First-principles data

a-InZnO (In:Zn = 2:1), In atom (bonded to 5 O and 1 H; to 5 O without the defect; 2.03 Å from the defect) at interstitial H (charge -1; as H on metal; nearest metals In at 1.9 Å, In at 2.0 Å, Zn at 2.5 Å, Zn at 2.8 Å and In at 3.0 Å) by HSE06 on r2SCAN geometries (remark: such values missed their lab check, which had only other elements; a learned potential made the glass; usually not the lowest form at this charge) => ¹¹⁵In nuclear quadrupole coupling constant (C_Q) 139 MHz
a-InZnO (In:Zn = 5:1), In atom (bonded to 6 O; 2.95 Å from the defect) at interstitial H (charge +1; as a hydroxyl; nearest metals In at 2.5 Å, In at 2.6 Å, In at 2.7 Å, In at 2.8 Å and Zn at 2.9 Å) by r²SCAN (remark: such values missed their lab check, which had only other elements; a learned potential made the glass) => ¹¹⁵In nuclear quadrupole coupling constant (C_Q) 97 MHz, electric-field-gradient (EFG) asymmetry η 0.85
amorphous In-Ga-Zn oxide (In:Ga:Zn = 3:2:1), In atom (bonded to 5 O at 2.11 to 2.15 Å), defect-free, quenched sample 3 by r²SCAN (remark: such values missed their lab check, which had only other elements; a learned potential made the glass) => ¹¹⁵In nuclear quadrupole coupling constant (C_Q) -158 MHz, electric-field-gradient (EFG) asymmetry η 0.79
a-InGaO (In:Ga = 1:1), In atom (neighbours O at 2.10, 2.11, 2.17, 2.18, 2.19 and 2.21 Å; nearest metal Ga at 3.12 Å; 2.53 Å from the defect) at interstitial H (charge +1; as a hydroxyl; nearest metals In at 2.5 Å, Ga at 2.7 Å, In at 2.7 Å, In at 2.8 Å and Ga at 2.9 Å) by LAK on r2SCAN geometries (remark: such values missed their lab check, which had only other elements; a learned potential made the glass) => ¹¹⁵In nuclear quadrupole coupling constant (C_Q) 106 MHz, electric-field-gradient (EFG) asymmetry η 0.67